Simulation summary

| crystal | symmetry | system | functional | remark | Seebeck coefficient at 300 K (doping 1e+18 per cm³) [μV/K] | Seebeck coefficient at 300 K (doping 1e+19 per cm³) [μV/K] | Seebeck coefficient at 300 K (doping 1e+20 per cm³) [μV/K] | Seebeck coefficient at 300 K (doping 1e+21 per cm³) [μV/K] |
|---|---|---|---|---|---|---|---|---|
| NbBiO4 | Cmc2_1, #36 | electrons | HSE06 with spin–orbit coupling | - | -479 | -284 | -120 | -24 |
| LaB3O6 | C2/c, #15 | holes | HSE06 with spin–orbit coupling | - | 726 | 527 | 331 | 143 |
| SnP3O9 | P312 | holes | r2SCAN with spin–orbit coupling | The holes are so heavy that they may hop rather than move in bands, which the calculation assumes | 732 | 534 | 334 | 117 |
| LiTaO2 | P63/mmc | electrons | r2SCAN with spin–orbit coupling | - | -615 | -419 | -236 | -111 |